- PdSe6Br2 (P-1): r²SCAN (remark: doubtful: it includes the strain energy of another functional's geometry) enthalpy of formation -0.22 eV atom⁻¹
- Ba₅SSeTe₃ (Cm), +5.4% [001]/[010] shear strain: PBEsol frequency of the lowest Γ-point optical mode (negative values denote imaginary frequencies) 43.11 cm-1
- AuCCuSc₂ (P4/mmm), pressurized to 4 GPa: MS-PBEl D(E) averaged from about 0.2 eV below to about 0.2 eV above E_F 0.491 states/eV per atom
- In2NAs (P3m1), -1.5% biaxial strain in the (10-10) plane: LDA D(E) averaged from about 0.2 eV below to about 0.2 eV above E_F 0.178 states/eV per atom, average v_F 3.744 10⁵ m/s, elastic strain energy 3.836 meV/atom, average in-plane stress (tensile positive) -1.947 GPa
- Pt₃Ru (I4/mmm): PBEsol intrinsic resistivity at 300 K 9.7 μΩ cm
- L21 AlCu₂Ti, under biaxial strain of -1% in the (110) plane: r2SCAN-L calculated VBM–CBM gap 0.00 eV
- MgAs2O6 (P-31m): AM05 (remark: without LO-TO splitting) ω_max(Γ) 727 cm-1
- Mn₂TaZr (Cmmm): SevenNet-l3i5 (machine-learned potential) V/N 15.7 Å³/atom